Simulation summary

gamma-brass Ga4Cu9, dilute Al impurity; DFT-r2SCAN (remark: it replaces Cu; with a chemical potential of -0.11 eV for the replaced atom); enthalpy of solution from the pure element: -0.64 eV
InHf2C MAX phase (P63/mmc, No. 194), dilute Sc impurity; DFT-r2SCAN (remark: it replaces Hf; with a chemical potential of -0.94 eV for the replaced atom); enthalpy of solution from the pure element: -0.73 eV
HfCrP (Pnma), dilute Nb solute; DFT-r2SCAN (remark: it replaces Hf; with a chemical potential of -1.66 eV for the replaced atom); enthalpy of solution from the pure element: -0.97 eV
L12 AlCu3 (Pm-3m, No. 221), dilute Ru impurity; DFT-r2SCAN (remark: it replaces Cu; with a chemical potential of -0.06 eV for the replaced atom); enthalpy of solution from the pure element: 0.13 eV
rock-salt ZrN, dilute point defect Y(Zr); DFT-r2SCAN (remark: with a chemical potential of -2.72 eV for the replaced atom); enthalpy of solution from the pure element: -2.65 eV
LuPt2Si (Pnma), dilute Ga solute; DFT-r2SCAN (remark: it replaces Si; with a chemical potential of -1.17 eV for the replaced atom); enthalpy of solution from the pure element: -0.78 eV
BiNi (Cmcm, No. 63), dilute Sn impurity; DFT-r2SCAN (remark: it replaces Bi; with a chemical potential of 0.0 eV for the replaced atom); enthalpy of solution from the pure element: -0.37 eV
InZr2N MAX phase, dilute Ni impurity; DFT-r2SCAN (remark: it replaces In; with a chemical potential of -0.57 eV for the replaced atom); enthalpy of solution from the pure element: 0.82 eV
In4La3Ge (I4/mcm, No. 140), dilute P impurity; DFT-r2SCAN (remark: it replaces Ge; with a chemical potential of -0.89 eV for the replaced atom); enthalpy of solution from the pure element: -2.34 eV
hexagonal TiB2, dilute Al impurity; DFT-r2SCAN (remark: it replaces Ti; with a chemical potential of -3.35 eV for the replaced atom); enthalpy of solution from the pure element: 0.09 eV
Mo2C (P-31m, No. 162), dilute Si impurity; DFT-r2SCAN (remark: it replaces Mo; with a chemical potential of -0.02 eV for the replaced atom); enthalpy of solution from the pure element: 1.70 eV
α-MoSi2 (I4/mmm), dilute La solute; DFT-r2SCAN (remark: it replaces Si; with a chemical potential of -0.55 eV for the replaced atom); enthalpy of solution from the pure element: 4.35 eV
Ga3Ti2Zr3 (P63/mcm, No. 193), dilute Si impurity; DFT-r2SCAN (remark: it replaces Ga; with a chemical potential of -1.44 eV for the replaced atom); enthalpy of solution from the pure element: -2.31 eV
Ir2BaSi2 (P21/c, No. 14), dilute point defect B(Si); DFT-r2SCAN (remark: with a chemical potential of -1.85 eV for the replaced atom); enthalpy of solution from the pure element: -0.66 eV
SnHgCu2Te4 (I-42m, No. 121), dilute Ta impurity; r2SCAN+rVV10 (remark: it replaces Sn; with a chemical potential of -0.5 eV for the replaced atom); enthalpy of solution from the pure element: 0.55 eV
Zr5Si4 (P41212), dilute V solute; DFT-r2SCAN (remark: it replaces Zr; with a chemical potential of -0.72 eV for the replaced atom); enthalpy of solution from the pure element: -0.05 eV